Simulation summary

According to r2SCAN ΔSCF on r2SCAN+rVV10 geometries, a surface Cu atom (bonded to 9 Cu, and to Br of the adsorbate; level with the adsorbate-free surface's top heavy atom; one of 10 alike) beside reacted SnBr4 (split into Br2Sn (on Cu) and 2 × Br (on Cu)) on bare Cu(111) slab (surface coverage 1.14 nm⁻²) (remark: its lab check passed, but had no case like this; other products may be lower) has a core-level Cu 2p3/2 binding energy (from the Fermi level, calibrated to one measured line) of 932.66 eV, a core-level Cu 2p3/2 binding-energy shift (relative to the substrate's own line) of -0.14 eV, an initial-state part of the Cu 2p3/2 shift (relative to the substrate's own line) of -0.33 eV and a final-state (screening) part of the Cu 2p3/2 shift (relative to the substrate's own line) of 0.19 eV.
According to harmonic transition-state theory on optB88-vdW//rev-vdW-DF2, the reaction MoCl4* → MoCl3* + Cl* on Mo(110) precovered with 10.7 O per nm² (1.12 nm² cell) (remark: the same calculation in rev-vdW-DF2 missed its lab check on clean surfaces' barriers; it may split as it lands; a ligand has nearly left the adsorbed molecule; the layer has a lower arrangement that the search missed; may be too fast, as any rise to the separated fragments isn't counted) has a log10 of the forward rate constant in s⁻¹ (200 °C) of 12.1, a log10 of the forward rate constant in s⁻¹ (300 °C) of 12.2 and a log10 of the forward rate constant in s⁻¹ (400 °C) of 12.2.